Computed values

| Formula | Symmetry | Case | Theory | Remark | Result |
|---|---|---|---|---|---|
| Hf6CoSe2 | P31m | - | HSE12 | - | near-Fermi-level density of states (DOS, window half-width ≈ 0.4 eV) 0.394 states/eV per atom |
| Rh2YZn4 | P42/mnm, tetragonal | - | r2SCAN+SOC | - | near-Fermi-level density of states (DOS, window half-width ≈ 0.4 eV) 0.415 states/eV per atom |
| AlN8Sc5Y2 | C2/m, monoclinic | P-for-N substitution (P(N)) (next to 4 Sc and 2 Y), substituted fraction x = 1/16 | r2SCAN+D3(BJ) | doubtful: it includes the strain energy of another functional's geometry | substitutional energy 3.49 eV |
| AgF2H | R-3m | (11-20) surface, 9.2 Å film | SevenNet-0+D3(BJ) (machine-learned potential) | - | surface energy 0.31 J m⁻² |
| AuIr3Si4Y2 | C222, orthorhombic | neutral Si-on-Au antisite (Si(Au)), 40-atom simulation cell | PBEsol | - | average outward displacement of the defect's nearest neighbors -0.050 Å; maximum host-atom displacement 0.050 Å |
| Mg2Sc2Ir4B | I4/mmm | (101) surface, 4.7 Å film | PBEsol | - | E_vac − EF 4.33 eV |
| OsRuRh8 | P2/m | - | SevenNet-0 (machine-learned potential) | - | Voigt–Reuss–Hill shear modulus 57.68 GPa; Young's modulus (Voigt–Reuss–Hill average) 160.8 GPa; highest Γ-point phonon frequency of the simulation cell 217.4 cm^-1; excess enthalpy over a mechanical mixture of R-3m RuRh4 and R-3m OsRh4 1.760 meV per atom; isotropic Poisson ratio (VRH) 0.394; polycrystalline P-wave velocity 5.037 km/s |
| CrMo3C2N2 | P3m1 | (11-20) surface, 5.6 Å film | r2SCAN | - | near-Fermi-level density of states (DOS, window half-width ≈ 0.2 eV) 0.467 states/eV per atom; near-EF spin polarization 9.63 % |